Calculated properties

| Formula | Space group | Case | Theory | Remark | Result |
|---|---|---|---|---|---|
| O-site Cl in amorphous Ga-Zn mixed oxide ([Ga]:[Zn] = 1:5) | - | fourfold O site in the pristine host with Ga at 1.84 Å and Zn at 1.96, 2.06 and 2.15 Å, EF = EC, ½Cl₂ and ½O₂ as references | HSE06 (relaxed in HSE06) | a learned potential made the glass; not checked against measurements; one site in one model | formation energy (charge +1) 2.07 eV |
| reaction Mo((CH3)3CN)2(N(CH3)2)2(g) + 3/2 CH3OH(g) → Mo(s) + 4 HCN(g) + 3/2 CO(g) + 8 CH4(g) | - | - | ωB97M(2) with measured sublimation enthalpies | the same calculation in ωB97M-V missed its lab check | reaction enthalpy at 298 K 1.87 eV |
| bare Ir(111) | - | Cl atom (bonded to 3 Ir of the surface) of reacted WCl6 (split into Cl5W (on Ir) and Cl (on Ir)), coverage 0.98 per nm² | r²SCAN+rVV10 | other products may be lower | shortest bond length Cl-Ir (to the surface) 2.47 Å; longest bond length Cl-Ir (to the surface) 2.52 Å; height above the adsorbate-free surface's top heavy atom 1.9 Å |
| hafnon (HfSiO₄) | - | N substitutional on O (N_O), charge 0, spin 1/2, about Cs symmetry, nucleus: O with 1 Si at 1.62 Å and 2 Hf at 2.11 to 2.26 Å, 2.81 Å from the atom with the most spin, mean of 2 alike | r²SCAN on HSE06 geometries | the sign means little, as η is near 1 | quadrupole coupling eQVzz/h of ¹⁷O 2.45 MHz |
| self-trapped holes (a peroxide at charge +2) in amorphous InGaZnO4 (cooled at 3 K/ps) | - | mean over sites at the top of the valence band, Fermi level at the conduction band minimum, against the perfect film | HISS | a learned potential made the glass; not checked against measurements, and a related check on crystals missed | formation energy (charge +2) 4.25 eV |
| free pair of neutral potassium and lanthanum atoms | - | energetically lowest electronic state obtained | scalar-relativistic r²SCAN | - | energy of the next electron configuration found above the lowest (1.2 Å apart) 0.82 eV; energy of the next electron configuration found above the lowest (1.3 Å apart) 0.03 eV; energy of the next electron configuration found above the lowest (1.4 Å apart) 0.12 eV; energy of the next electron configuration found above the lowest (1.5 Å apart) 0.02 eV; energy of the next electron configuration found above the lowest (1.6 Å apart) 0.04 eV; energy of the next electron configuration found above the lowest (1.8 Å apart) 0.02 eV |
| P21/c monoclinic phase of HfO₂ with C dopants occupying 12.5% of cation sites | - | zero external stress, random alloy modelled by one Hf₂₈C₄O₆₄ SQS | r²SCAN+rVV10 | not checked against measurements | mean optical permittivity 4.27 |
| H-terminated Si(111) (one H per top Si atom) with 2.6 HF per nm² adsorbed | - | 1.15 nm² surface cell | RPBE//r²SCAN+rVV10 | a rebuilt layer, which a real surface needn't reach; r2SCAN+rVV10 missed its lab check on level shifts | shift of the vacuum level from the unmodified surface (against the potential deep in the slab) 0.49 eV |
| Ge–H bond oxidation in Ge(OH)₃-H by aqueous HO₂⁻ | - | stepwise oxidation mechanism, 3 additional explicit waters, etchant concentration 1 mol/L | LC-ωPBE-D3(BJ)/SMD//B3LYP-D4 | this method missed its lab check; the change with temperature is unreliable; ωB97M-V's barriers for Ge and SiGe are far above those from measured etch rates | log10 of the Eyring rate per bond in s⁻¹ (80 °C, 1 mol/L of etchant) -6.6 |
| fcc Cu(111) / bcc Mo(110) junction | - | layer sequence from the bottom, lattice-matched with 10:8 surface cells, maximum strain of 0.9%, close-packed rows rotated 6° from the crystal below, about 25% of atoms randomly exchanged between the two boundary planes, most stable of 3 small samples | PBEsol + Landauer transport | the same calculation in r2SCAN missed its lab check on sharp joins of pure metals; the mixing is imposed, and needn't be stable | specific resistance 1.01 fΩ m²; mean electron reflection probability (incident from the lower Cu) 52.0 %; mean electron reflection probability (incident from the upper Mo) 55.7 %; Landauer conductance per area 0.5326 ×10¹⁵ S/m² |
| Sn substituting for one Co atom at a depth of 0.9 Å in Co/Si-terminated CoSi(100) | - | Sn moves off-site on relaxation | BEEF-vdW on rescaled rev-vdW-DF2 geometries | the same calculation in rev-vdW-DF2 missed its lab check on pure metals; the clean slab may be magnetic | substitution energy (Sn taken from solid α-Sn, Co returned to ferromagnetic solid Co) 0.53 eV |
| CHCHCC* → C₂H₂* + C2* on Al/Ir-terminated IrAl(110) | - | - | r²SCAN+rVV10//rev-vdW-DF2 | the same calculation in rev-vdW-DF2 missed its lab check | activation barrier from the adsorbed reactant 1.40 eV |
| MgO | No. 225 | S substitutional on O (S_O), ground-state structure at each charge state q | DD-r²SCAN | not checked against measurements | relaxation volume (charge +2, Fermi level at the valence band top) 20.7 Å³; relaxation volume (charge +2, Fermi level at the conduction band bottom) 41.4 Å³; slope of the formation energy with tensile biaxial strain in the (001) plane (charge +2, Fermi level at the valence band top, minimum over orientations) -345 meV/%; slope of the formation energy with tensile biaxial strain in the (001) plane (charge +2, Fermi level at the valence band top, maximum over orientations) -317 meV/%; slope of the formation energy with tensile strain under uniaxial stress along [110] (charge +2, Fermi level at the valence band top, minimum over orientations) -279 meV/%; slope of the formation energy with tensile strain under uniaxial stress along [110] (charge +2, Fermi level at the valence band top, maximum over orientations) -44 meV/% |
| pyridine adsorbed on Ge(100)-(2×1), with one Cl on each dimer atom | - | 0.78 intact molecules per nm² | RPBE-D3//r²SCAN+rVV10 | not checked against measurements; a bond of the surface opens | adsorption energy (negative if bound) -0.24 eV |
| dissociation of SnF₂(OH) into SnF(OH) and F in the gas phase | - | - | ωB97M-V//ωB97X-D3(BJ) | not checked against measurements | bond dissociation energy at 0 K 2.68 eV |
| wurtzite Al0.75Sc0.25N with Gd on 16.7% of the cation sites | - | stress-free, one quasi-random Al28Sc12Gd8N48 cell, single domain | LDA | not checked against measurements | elastic constant C11 257 GPa; elastic constant C12 147 GPa; elastic constant C13 132 GPa; elastic constant C33 188 GPa; elastic constant C44 84 GPa |
| O/TiN(111) (1 ML in bulk-continuation N sites, 1/3 of the O present as OH) | - | Mo atom (in ClMoO2; bonded to 2 O and Cl, and to O of the surface) of the adsorbed product of the step O-H* + MoO2Cl2 → O-MoO2Cl* + HCl, adsorption density 1.08 nm⁻² | r²SCAN ΔSCF on r²SCAN+rVV10 geometries | not checked against measurements; an idealized termination; the product may have lower forms; less sure for a transition metal in a compound | core-level Mo 3d5/2 binding-energy shift (relative to Mo bonded to 2 O and 2 Cl in gaseous MoO2Cl2, after adding the adsorbate-free surface's work function) -5.64 eV; initial-state part of the Mo 3d5/2 shift (relative to Mo bonded to 2 O and 2 Cl in gaseous MoO2Cl2, after adding the adsorbate-free surface's work function) -1.42 eV; final-state (screening) part of the Mo 3d5/2 shift (relative to Mo bonded to 2 O and 2 Cl in gaseous MoO2Cl2, after adding the adsorbate-free surface's work function) -4.22 eV |
| gaseous OsS2⁻ | - | doublet, anion of: osmium disulfide | PBE0-D3(BJ)//ωB97X-D3(BJ) | - | electronic energy of the quartet relative to the doublet 0.24 eV |
| AlAu | No. 11 | Al-rich by 0.2 at.%, β = 92° | r²SCAN + transition-state theory with r²SCAN vibrations | this method missed its lab check on diffusion in compounds; a lower path may exist | Arrhenius activation energy at 300 °C of the net-transport (not tracer) diffusivity of whole formula units (along b) 1.12 eV; log10 of the net-transport (not tracer) diffusivity of whole formula units in cm²/s at 100 °C (along b) -20.5; log10 of the net-transport (not tracer) diffusivity of whole formula units in cm²/s at 300 °C (along b) -15.0; log10 of the net-transport (not tracer) diffusivity of whole formula units in cm²/s at 400 °C (along b) -13.4; prefactor of the net-transport (not tracer) diffusivity of whole formula units (along b) 7e-06 cm²/s; activation volume of the net-transport (not tracer) diffusivity of whole formula units (along b) 0.66 atomic volumes |
| the gas-phase dissociative ionization e⁻ + GeCl3(OH) → GeCl3 + OH⁺ + 2 e⁻ | - | - | r²SCAN-D4//ωB97X-D3(BJ) | not checked against measurements | thermochemical threshold energy at 0 K 16.95 eV |
| wurtzite GaN with Mg on 16.7% of the cation sites and Si on 16.7% of the cation sites | - | (0001) film at +2% biaxial strain, one quasi-random Ga32Mg8Si8N48 cell | r²SCAN+rVV10 | not checked against measurements | static permittivity perpendicular to c (at fixed strain) 10.21; static permittivity along c (at fixed strain) 10.72 |
| amorphous SiO2 with 4.1 OH per nm² | - | reaction O-H* + SiMe3(NHSiMe3) → O-SiMe3* + SiMe3(NH2) (SiMe3(NHSiMe3) = hexamethyldisilazane), 1.45 nm² cell, gas at 10 Pa | transition-state theory on ωB97M-V//r²SCAN+rVV10 | not checked against measurements; one patch of a glass that a learned potential made; the reference surface relaxed to a lower form; the slab has a lower form | log10 of the rate constant of desorption of the gaseous product in s⁻¹ (250 °C) 12.8 |
| hydroxylated α-Al₂O₃(0001) with 15.3 bridging OH/nm² | - | reaction O-H* + O-ZrCl3* → (O)2ZrCl2* + HCl (later ligand exchange; following O-H* + ZrCl4 → O-ZrCl3* + HCl; the grafted Zr is bonded to one O and two OH of the surface), 1.37 nm² surface cell | RPBE//r²SCAN+rVV10 | not checked against measurements | reaction energy (to the separated products, at the best site found) 1.12 eV |
| W (110), bare | - | reaction Hf(MeCp)2Me(OMe) → Hf(MeCp)2(OMe)* + Me* (Hf(MeCp)2Me(OMe) = methoxo(methyl)bis(methylcyclopentadienyl)hafnium) at a full inhibitor layer of butanal (bound by butanal → C4H7O* + ½ H2; 4.0 per nm²), less one molecule per cell,, in-plane cell area 1.48 nm², pressure of the gas 10 Pa | transition-state theory on r²SCAN+rVV10 | not checked against measurements; from a constrained structure, not a true saddle; the inhibitors move aside, over an unknown barrier; the product can fall back, so it assumes a further step that takes 1 s; with estimated vibrations | log10 of the net rate per site in s⁻¹, ignoring competing reactions (150 °C) -32.6; log10 of the net rate per site in s⁻¹, ignoring competing reactions (250 °C) -29.7; log10 of the net rate per site in s⁻¹, ignoring competing reactions (350 °C) -27.7 |
| SiMe3Cl adsorbed on Co(0001), with a full layer of H in fcc hollows | - | coverage 1.19 per nm², intact | vdW-DF2 | not checked against measurements | adsorption energy (negative if bound) -0.37 eV |
| polar o-Hf₀.₅Zr₀.₅O₂ with 6.25% of the cations replaced by Ca and 3.12% of the O sites left vacant as compensation | - | zero external stress, single Hf₁₅Zr₁₅Ca₂O₆₂ SQS cell, concerted ferroelectric switching by O migration across the cation layers via Pbcm | r2SCAN | the same calculation in r2SCAN+rVV10 missed its lab check; real films switch at far lower fields | intrinsic coercive field from the path's steepest slope (forward) 18.5 MV/cm; intrinsic coercive field from the path's steepest slope (backward) 18.6 MV/cm |
| SiF₃N(CH₃)₂(ads) → N(CH₃)₂(ads) + SiF₃(ads) on CoSi₂(111) with Si termination | - | - | RPBE//rev-vdW-DF2 | only an estimate, as no saddle converged; the reactant is unbound in this method, so this means little | activation barrier from the adsorbed reactant 1.41 eV |
| ZrO₂ with the monoclinic P21/c structure and dual cation substitution by Ga (12.5%) and Ta (12.5%) | - | zero external stress, random alloy modelled by one Zr₂₄Ga₄Ta₄O₆₄ SQS | r²SCAN+rVV10 | - | mean Born effective charge of Ga 3.64 e; mean Born effective charge of Zr 5.30 e; mean Born effective charge of Ta 6.24 e; mean Born effective charge of O -2.61 e |
| amorphous In-Zn oxide (In:Zn = 1:1) | - | - | r2SCAN | a learned potential made the glass | share of Zn atoms with coordination number 3 0 %; share of Zn atoms with coordination number 4 85 %; share of Zn atoms with coordination number 5 14 %; share of Zn atoms with coordination number 6 0 % |
| wurtzite AlN | - | defect pair of a B substitutional on Al and a vacancy on the N sublattice (B_Al–V_N), charge +1, atom: B with 3 N at 1.53 Å, part of the defect | r2SCAN | the vacancy's electrons may be shared out unevenly | Bader charge of B (ground state) 2.15 e |
| amorphous In-Ga-O with In:Ga = 3:1 | - | O atom (bonded to 3 In; to 4 In without the defect; 2.83 Å from the defect) at an O vacancy holding two H (charge +2; as one H on metal and a hydroxyl; the missing O was bonded to 1 In and 2 Ga; nearest metals In at 1.8 Å, Ga at 1.8 Å, Ga at 2.7 Å, Ga at 2.9 Å and Ga at 3.5 Å) | LAK on r²SCAN geometries | such values missed their lab check; a learned potential made the glass | quadrupole coupling C_Q of ¹⁷O 3.82 MHz |
| amorphous In-Zn-O with In:Zn = 1:5 | - | Zn atom (bonded to 4 O at 1.94 to 2.06 Å) (the higher in coupling of 2 such), melt-quench model no. 2, without defects | r²SCAN with semicore states | such values missed their lab check; a learned potential made the glass | quadrupole coupling C_Q of ⁶⁷Zn 20.8 MHz |